Relaxed structures from a DFT study of the reaction N-TaCl4* + NH2 → N-TaCl3(NH2)* + Cl (ligand's substitution by a radical; following N-H* + TaCl5 → N-TaCl4* + HCl; the grafted Ta is bonded to one N of the surface) on θ-TaN(0001), with a full layer of NH in the places of the next N

They can include metastable forms and reference structures, such as a clean host or a free molecule. Learned potentials proposed many of the starting structures, and made any amorphous part.

A slab (Cl4H13N49Ta49, net moment 0.7 μB), relaxed in r2SCAN+rVV10 with the first 36 atoms held:
115
Lattice="10.1499 0 0 -5.0749 8.79 0 0 0 27.5" pbc="T T F"
Ta 0 0 6
Ta 5.075 0 6
Ta 2.537 1.465 6
Ta 7.612 1.465 6
Ta 0 2.93 6
Ta 5.075 2.93 6
Ta -2.537 4.395 6
Ta 2.537 4.395 6
Ta 0 5.86 6
Ta 5.075 5.86 6
Ta -2.537 7.325 6
Ta 2.537 7.325 6
N 3.383 0 7.44
N 8.458 0 7.44
N 0.846 1.465 7.44
N 5.921 1.465 7.44
N -1.692 2.93 7.44
N 3.383 2.93 7.44
N 0.846 4.395 7.44
N 5.921 4.395 7.44
N -1.692 5.86 7.44
N 3.383 5.86 7.44
N -4.229 7.325 7.44
N 0.846 7.325 7.44
Ta 0 0 8.88
Ta 5.075 0 8.88
Ta 2.537 1.465 8.88
Ta 7.612 1.465 8.88
Ta 0 2.93 8.88
Ta 5.075 2.93 8.88
Ta -2.537 4.395 8.88
Ta 2.537 4.395 8.88
Ta 0 5.86 8.88
Ta 5.075 5.86 8.88
Ta -2.537 7.325 8.88
Ta 2.537 7.325 8.88
N 3.384 -0.001 10.316
N 8.457 0.001 10.313
N 0.845 1.465 10.312
N 5.921 1.465 10.315
N -1.693 2.931 10.316
N 3.384 2.929 10.313
N 0.845 4.396 10.315
N 5.922 4.394 10.316
N -1.692 5.86 10.318
N 3.383 5.86 10.312
N -4.228 7.325 10.315
N 0.845 7.325 10.316
Ta 0.001 0 11.763
Ta 2.535 1.464 11.765
Ta 7.611 1.467 11.766
Ta -0.002 2.935 11.764
Ta 5.077 2.93 11.766
Ta -2.536 4.397 11.781
Ta 2.537 4.396 11.763
Ta -0.003 5.861 11.78
Ta 5.081 5.861 11.764
Ta -2.535 7.323 11.78
Ta 2.538 7.323 11.766
Ta -0.004 8.784 11.769
N 0.847 1.472 13.162
N 5.919 1.462 13.17
N 3.381 2.928 13.164
N 8.449 2.942 13.174
N 0.842 4.405 13.168
N 5.936 4.393 13.174
N -1.692 5.86 13.209
N 3.389 5.864 13.161
N -4.218 7.327 13.168
N 0.838 7.314 13.177
N -1.698 8.778 13.177
N 3.382 8.787 13.164
Ta 2.505 1.475 14.629
Ta 7.596 1.474 14.631
Ta 5.091 2.921 14.631
Ta 0.004 2.959 14.624
Ta 2.53 4.397 14.621
Ta 5.098 5.879 14.624
Ta 2.562 7.302 14.629
Ta -5.07 8.784 14.62
Ta -0.018 8.758 14.634
Ta -2.527 4.413 14.696
Ta -0.018 5.865 14.694
Ta -2.524 7.312 14.694
N 8.45 0.013 15.847
N 3.381 0.065 15.84
N 3.398 2.929 15.847
N 8.484 2.875 15.838
N 0.883 4.374 15.822
N 5.86 4.39 15.838
N 5.884 7.347 15.822
N 0.902 7.355 15.841
N 5.911 1.449 15.85
N 0.82 1.47 15.85
N 3.4 5.84 15.85
N -1.705 5.838 16.076
H 0.895 4.34 16.838
H 5.849 7.341 16.838
H 8.442 0.033 16.861
H 3.476 0.071 16.853
H 0.805 1.479 16.864
H 5.913 1.454 16.865
H 8.448 2.836 16.852
H 3.42 2.932 16.861
H 5.843 4.34 16.852
H 3.416 5.831 16.863
H 0.86 7.441 16.853
Ta -1.73 5.793 18.309
Cl 7.204 3.69 18.499
Cl -0.52 7.889 18.501
Cl 0.268 4.587 18.752
Cl -3.773 6.922 18.752
N -1.725 5.803 20.305
H -0.989 5.415 20.876
H -2.429 6.245 20.876

A slab (Cl4H13N49Ta49, net moment 1.1 μB), relaxed in r2SCAN+rVV10 with the first 36 atoms held:
115
Lattice="10.1499 0 0 -5.0749 8.79 0 0 0 27.5" pbc="T T F"
Ta 0 0 6
Ta 5.075 0 6
Ta 2.537 1.465 6
Ta 7.612 1.465 6
Ta 0 2.93 6
Ta 5.075 2.93 6
Ta -2.537 4.395 6
Ta 2.537 4.395 6
Ta 0 5.86 6
Ta 5.075 5.86 6
Ta -2.537 7.325 6
Ta 2.537 7.325 6
N 3.383 0 7.44
N 8.458 0 7.44
N 0.846 1.465 7.44
N 5.921 1.465 7.44
N -1.692 2.93 7.44
N 3.383 2.93 7.44
N 0.846 4.395 7.44
N 5.921 4.395 7.44
N -1.692 5.86 7.44
N 3.383 5.86 7.44
N -4.229 7.325 7.44
N 0.846 7.325 7.44
Ta 0 0 8.88
Ta 5.075 0 8.88
Ta 2.537 1.465 8.88
Ta 7.612 1.465 8.88
Ta 0 2.93 8.88
Ta 5.075 2.93 8.88
Ta -2.537 4.395 8.88
Ta 2.537 4.395 8.88
Ta 0 5.86 8.88
Ta 5.075 5.86 8.88
Ta -2.537 7.325 8.88
Ta 2.537 7.325 8.88
N 8.459 0 10.314
N 0.845 1.465 10.315
N 5.922 1.464 10.313
N -1.692 2.931 10.316
N 3.383 2.93 10.313
N 0.845 4.396 10.316
N 5.922 4.395 10.315
N -1.693 5.861 10.318
N 3.383 5.859 10.313
N -4.227 7.325 10.317
N 0.846 7.324 10.315
N -1.693 8.789 10.316
Ta 0.003 0.001 11.767
Ta 2.535 1.464 11.767
Ta 7.613 1.467 11.767
Ta -0.003 2.936 11.769
Ta 5.077 2.928 11.762
Ta -2.535 4.398 11.778
Ta 2.536 4.395 11.766
Ta -0.004 5.861 11.778
Ta 5.082 5.859 11.764
Ta -2.536 7.324 11.783
Ta 2.538 7.322 11.762
Ta -0.004 8.784 11.764
N 8.458 0.001 13.167
N 0.845 1.472 13.167
N 5.925 1.458 13.163
N 3.377 2.93 13.165
N 8.449 2.943 13.18
N 0.84 4.406 13.177
N 5.934 4.391 13.164
N -1.695 5.864 13.204
N 3.389 5.855 13.164
N -4.218 7.325 13.176
N 0.843 7.314 13.164
N -1.699 8.781 13.177
Ta 0.018 0.012 14.63
Ta 2.503 1.473 14.631
Ta 7.6 1.471 14.634
Ta 5.087 2.908 14.617
Ta 0.001 2.966 14.637
Ta 2.526 4.392 14.635
Ta 5.109 5.855 14.622
Ta 2.548 7.306 14.618
Ta -0.013 8.757 14.622
Ta -2.525 4.42 14.687
Ta -0.03 5.868 14.685
Ta -2.534 7.323 14.708
N 5.909 1.444 15.844
N 3.404 2.927 15.848
N 5.871 4.353 15.796
N 3.408 5.856 15.846
N 0.908 7.346 15.799
N 3.387 8.784 15.845
N 3.407 0.069 15.853
N 0.82 1.477 15.854
N 8.455 2.888 15.851
N 0.874 4.397 15.855
N 5.854 7.335 15.851
N -1.707 5.884 16.078
H 5.809 4.398 16.815
H 0.894 7.419 16.818
H 3.469 0.175 16.86
H 0.821 1.442 16.868
H 5.886 1.426 16.858
H -1.653 2.905 16.866
H 3.434 2.931 16.861
H 0.819 4.375 16.869
H 3.45 5.872 16.859
H 5.728 7.348 16.858
H 3.383 8.775 16.859
Ta -1.911 6.235 18.231
Cl -0.719 4.169 18.534
Cl 6.016 5.286 18.539
Cl 0.005 7.706 18.535
Cl -3.111 8.286 18.656
N -1.802 6.055 20.202
H -1.376 5.311 20.731
H -2.193 6.766 20.806

A slab (Cl3H13N49Ta49, net moment 0.5 μB), relaxed in r2SCAN+rVV10 with the first 36 atoms held:
114
Lattice="10.1499 0 0 -5.0749 8.79 0 0 0 27.5" pbc="T T F"
Ta 0 0 6
Ta 5.075 0 6
Ta 2.537 1.465 6
Ta 7.612 1.465 6
Ta 0 2.93 6
Ta 5.075 2.93 6
Ta -2.537 4.395 6
Ta 2.537 4.395 6
Ta 0 5.86 6
Ta 5.075 5.86 6
Ta -2.537 7.325 6
Ta 2.537 7.325 6
N 3.383 0 7.44
N 8.458 0 7.44
N 0.846 1.465 7.44
N 5.921 1.465 7.44
N -1.692 2.93 7.44
N 3.383 2.93 7.44
N 0.846 4.395 7.44
N 5.921 4.395 7.44
N -1.692 5.86 7.44
N 3.383 5.86 7.44
N -4.229 7.325 7.44
N 0.846 7.325 7.44
Ta 0 0 8.88
Ta 5.075 0 8.88
Ta 2.537 1.465 8.88
Ta 7.612 1.465 8.88
Ta 0 2.93 8.88
Ta 5.075 2.93 8.88
Ta -2.537 4.395 8.88
Ta 2.537 4.395 8.88
Ta 0 5.86 8.88
Ta 5.075 5.86 8.88
Ta -2.537 7.325 8.88
Ta 2.537 7.325 8.88
N 8.459 0.001 10.313
N 0.846 1.465 10.315
N 5.919 1.465 10.314
N -1.692 2.93 10.315
N 3.383 2.929 10.314
N 0.846 4.396 10.315
N 5.922 4.395 10.315
N -1.692 5.86 10.315
N 3.384 5.861 10.313
N -4.227 7.326 10.315
N 0.845 7.324 10.315
N -1.693 8.789 10.315
Ta 0.002 0.001 11.767
Ta 2.537 1.464 11.769
Ta 7.609 1.465 11.768
Ta -0.003 2.935 11.769
Ta 5.076 2.93 11.768
Ta -2.535 4.397 11.774
Ta 2.539 4.397 11.767
Ta -0.003 5.859 11.775
Ta 5.08 5.859 11.765
Ta -2.535 7.322 11.776
Ta 2.537 7.325 11.765
Ta -0.003 8.786 11.768
N 8.455 0.004 13.169
N 0.845 1.469 13.172
N 5.92 1.459 13.17
N 3.383 2.934 13.173
N 8.454 2.933 13.178
N 0.845 4.402 13.178
N 5.927 4.394 13.171
N -1.692 5.86 13.185
N 3.388 5.857 13.165
N -4.218 7.329 13.176
N 0.844 7.32 13.172
N -1.702 8.782 13.181
Ta 0.015 0.01 14.629
Ta 2.521 1.458 14.635
Ta 7.583 1.461 14.635
Ta 5.087 2.944 14.639
Ta -0.014 2.959 14.636
Ta 2.556 4.417 14.632
Ta 5.101 5.844 14.629
Ta 2.524 7.323 14.625
Ta -0.002 8.761 14.634
Ta -2.536 4.393 14.659
Ta -0.001 5.859 14.666
Ta -2.535 7.32 14.672
N 0.873 7.332 15.847
N 3.392 0.035 15.869
N 0.835 1.478 15.855
N 5.894 1.456 15.862
N 3.376 2.918 15.858
N 8.458 2.891 15.856
N 0.884 4.377 15.854
N 5.907 4.384 15.851
N 3.402 5.883 15.854
N 5.878 7.335 15.851
N 3.398 8.789 15.853
N -1.696 5.843 16.058
H 3.386 0.145 16.877
H 5.878 1.433 16.875
H 0.836 1.463 16.869
H -1.602 2.85 16.864
H 3.367 2.903 16.871
H 0.886 4.298 16.864
H 5.932 4.486 16.867
H 3.404 5.895 16.867
H 0.915 7.394 16.858
H 5.8 7.4 16.859
H 3.42 8.78 16.866
Ta -1.755 5.994 17.939
N 6.785 4.977 18.588
Cl -0.581 4.067 18.688
Cl -3.064 7.843 18.72
H 6.85 3.993 18.814
Cl 0.058 7.233 18.867
H 6.102 5.423 19.184

A slab (Cl3H13N49Ta49, net moment 0.9 μB), relaxed in r2SCAN+rVV10 with the first 36 atoms held:
114
Lattice="10.1499 0 0 -5.0749 8.79 0 0 0 27.5" pbc="T T F"
Ta 0 0 6
Ta 5.075 0 6
Ta 2.537 1.465 6
Ta 7.612 1.465 6
Ta 0 2.93 6
Ta 5.075 2.93 6
Ta -2.537 4.395 6
Ta 2.537 4.395 6
Ta 0 5.86 6
Ta 5.075 5.86 6
Ta -2.537 7.325 6
Ta 2.537 7.325 6
N 3.383 0 7.44
N 8.458 0 7.44
N 0.846 1.465 7.44
N 5.921 1.465 7.44
N -1.692 2.93 7.44
N 3.383 2.93 7.44
N 0.846 4.395 7.44
N 5.921 4.395 7.44
N -1.692 5.86 7.44
N 3.383 5.86 7.44
N -4.229 7.325 7.44
N 0.846 7.325 7.44
Ta 0 0 8.88
Ta 5.075 0 8.88
Ta 2.537 1.465 8.88
Ta 7.612 1.465 8.88
Ta 0 2.93 8.88
Ta 5.075 2.93 8.88
Ta -2.537 4.395 8.88
Ta 2.537 4.395 8.88
Ta 0 5.86 8.88
Ta 5.075 5.86 8.88
Ta -2.537 7.325 8.88
Ta 2.537 7.325 8.88
N 8.458 0 10.313
N 0.845 1.465 10.315
N 5.92 1.465 10.314
N -1.692 2.931 10.315
N 3.383 2.93 10.314
N 0.846 4.396 10.315
N 5.923 4.395 10.315
N -1.692 5.86 10.315
N 3.384 5.861 10.314
N -4.228 7.325 10.315
N 0.845 7.324 10.315
N -1.693 8.789 10.315
Ta 0.001 0 11.766
Ta 2.537 1.465 11.768
Ta 7.609 1.465 11.767
Ta -0.002 2.935 11.766
Ta 5.076 2.931 11.768
Ta -2.534 4.397 11.776
Ta 2.54 4.398 11.768
Ta -0.003 5.859 11.773
Ta 5.08 5.86 11.767
Ta -2.536 7.322 11.775
Ta 2.537 7.324 11.768
Ta -0.003 8.786 11.768
N 8.452 0.002 13.17
N 0.847 1.469 13.168
N 5.92 1.459 13.169
N 3.383 2.935 13.172
N 8.452 2.936 13.177
N 0.846 4.401 13.173
N 5.928 4.393 13.178
N -1.691 5.858 13.185
N 3.389 5.858 13.17
N -4.219 7.329 13.175
N 0.844 7.321 13.174
N -1.702 8.782 13.178
Ta 0.014 0.007 14.626
Ta 2.521 1.464 14.632
Ta 7.58 1.462 14.631
Ta 5.087 2.941 14.632
Ta -0.005 2.962 14.631
Ta 2.552 4.415 14.64
Ta 5.102 5.845 14.633
Ta 2.522 7.321 14.634
Ta -0.006 8.762 14.635
Ta -2.534 4.392 14.672
Ta 0.002 5.858 14.659
Ta -2.535 7.316 14.666
N 0.874 4.378 15.847
N 5.885 7.348 15.841
N 3.375 0.037 15.855
N 8.472 0.003 15.853
N 0.83 1.473 15.85
N 5.894 1.457 15.859
N 3.382 2.915 15.857
N 8.478 2.881 15.851
N 5.902 4.388 15.872
N 3.406 5.882 15.861
N 0.866 7.331 15.86
N -1.676 5.861 16.056
H 8.497 0.006 16.866
H 3.416 0.08 16.867
H 0.825 1.454 16.863
H 5.893 1.457 16.873
H 8.483 2.782 16.859
H 3.382 2.887 16.869
H 0.766 4.334 16.862
H 5.805 4.332 16.879
H 3.438 5.902 16.874
H 0.856 7.416 16.869
H 5.809 7.368 16.852
Ta -1.783 5.724 17.936
N -0.105 4.83 18.587
Cl 7.409 3.67 18.716
Cl -0.695 7.699 18.688
H 0.72 5.372 18.807
Cl -3.76 6.685 18.861
H -0.155 4.02 19.189
